| Formula | Space group | Theory | Result |
|---|---|---|---|
| rhombohedral Mg3Ti4ReN8 | No. 166 | a learned potential, on a structure that the potential relaxed and DFT didn't | mean atomic volume of the structure optimised with a machine-learned potential and not with DFT 9.51 Å³/atom; ΔE_f with both energy and relaxation from an ML potential instead of DFT -1.265 eV per atom; MLIP energy above competing phases (MLIP-relaxed structure, no DFT relaxation) 40 meV atom⁻¹ |
| double perovskite lanthanum magnesium titanate | - | r2SCAN+U | magnetic moment per atom 0.0 μ_B/atom |